Simulation summary

S on O's site next to interstitial N in monoclinic HfO2 [P21/c] was studied in r2SCAN (remark: S_O–N_i(+5) can rearrange into a lower defect; S_O–N_i(+5) may not be converged; S_O–N_i can rearrange into a lower defect; a level of S_O–N_i may be missing), where its metastable charge-state transition level (5+/4+) referenced to the VBM equals 0.31 eV.